With r2SCAN+rVV10, we obtain for the (101) surface of CuAlSe2 (P42/m) (ending in Se over AlSe, from the bulk band edges) an ionization potential of 5.87 eV.

Calculations on lithium substituting for cadmium (LiCd) in Mg2CdTe3 (Cc) with r2SCAN+rVV10 with HSE06 band edges (remark: further charges may be stable) yield a number of unpaired electrons (q = 0) of 1 and a number of unpaired electrons (q = -1) of 0.00.

With r2SCAN+rVV10, we obtain for MnAsTe4 (P2/m) an E_exf of 21.5 meV/Å², an exfoliation energy of 94 meV per atom, an interlayer binding energy for an energetically more favourable stacking of 23.5 meV/Å², a Fermi-level DOS of the isolated layer of 0.43 per eV per atom and a monolayer work function of 5.07 eV.

Calculations on a neutral sulfur-site vacancy (VS) in shandite Co3Sn2S2 (in the sulfur-rich limit) with DFT-r2SCAN yield a formation energy E_f of 2.60 eV.